Simulation summary

[r2SCAN+rVV10] amorphous AlHfON (29.6 at.% Al, 9.9 at.% Hf, 53.3 at.% O and 7.3 at.% N) (remark: a learned potential made the glass): mean Born charge (Al) = 2.84 e, mean Born charge (Hf) = 4.54 e, mean Born charge (N) = -2.50 e, mean Born charge (O) = -2.09 e
[DFT (r2SCAN)] Co-B-Fe glass (34 at.% B and 5 at.% Fe, balance Co) (remark: a learned potential made the glass): harmonic heat capacity (500 K) = 0.544 J/(g K), harmonic heat capacity (600 K) = 0.557 J/(g K)
[r2SCAN+rVV10] amorphous Ti50Zr35Ta15 oxide (remark: a learned potential made the glass; this method failed its lab check; its conductivities tend to be low): Allen-Feldman thermal conductivity (100 K) = 0.459 W/(m K), Allen-Feldman thermal conductivity (150 K) = 0.670 W/(m K), Allen-Feldman thermal conductivity (200 K) = 0.825 W/(m K), Allen-Feldman thermal conductivity (250 K) = 0.937 W/(m K), Allen-Feldman thermal conductivity (400 K) = 1.12 W/(m K), Allen-Feldman thermal conductivity (500 K) = 1.18 W/(m K)
[r2SCAN+rVV10] amorphous boron aluminum silicon oxide (B₀.₅₁Al₀.₂₉Si₀.₂O₁.₆) (remark: a learned potential made the glass; this method failed its lab check; its conductivities tend to be low): Allen-Feldman thermal conductivity (600 K) = 0.959 W/(m K)